compound & space group & case & method & result \\
\hline
InNdCa₂ & Fm3̄m & - & GGA-PBE & formation energy -0.11 eV per atom \\
Ru$_{3}$Al & Immm, orthorhombic & - & GGA-PBEsol & density of states within about 0.2 eV of the Fermi level 0.904 states/eV per atom; mean Fermi velocity 3.234 10⁵ m/s \\
Pb$_{3}$Ta$_{3}$C$_{4}$Ge$_{2}$ & P3m1, trigonal & fixed Sn$_{3}$Ta$_{3}$C$_{4}$Ge$_{2}$ cell & DFT-LDA & density of states within about 0.4 eV of the Fermi level 0.432 states/eV per atom \\
CuSe & P42/mmc & - & MACE-MPA-0 (machine-learned potential) & bulk modulus 60 GPa \\
ordered BiTe$_{0.5}$Se$_{0.5}$ & P3m1, trigonal & - & PBE+D3(BJ) & lattice constant a 4.321 Å; lattice constant c 23.12 Å; density 8.323 g/cm³; mean distance to the nearest neighbour 3.016 Å; shortest distance from Bi to its first shell of neighbours 2.897 Å; longest distance from Bi to its first shell of neighbours 3.363 Å \\
CrMoN2 & P3m1 & - & GGA-PBEsol & density of states within about 0.2 eV of the Fermi level 0.597 states/eV per atom; spin polarisation near the Fermi level 40.14 % \\
GeSiO4 & Cmmm & at 6 GPa & HSE06@PBE & theoretical smallest direct gap 5.486 eV \\
Hf$_{2}$CoCu & P4/mmm, tetragonal & fixed Ti$_{2}$CoCu cell & r²SCAN & magnetic moment 0.13 μB per atom \\
Hf3Nb3C5 & Cm & -3% biaxial strain in the (100) plane & MACE-MPA-0 (machine-learned potential) & energy relative to the unstrained cell 36.55 meV/atom; mean in-plane stress, positive in tension -15.88 GPa \\
W3MoSe8 & Imm2 & -3% biaxial strain in the (010) plane & GFN1-xTB (tight binding) & theoretical smallest direct gap 1.265 eV \\
Gd$_{2}$NiB$_{10}$ & Pbam, orthorhombic & - & PBE+U & lattice constant a 5.576 Å; lattice constant b 11.13 Å; lattice constant c 4.162 Å \\
ordered Si$_{0.125}$Ge$_{0.875}$ & Amm2, orthorhombic & - & Tersoff (force field) & volume 22.3 Å³ per atom \\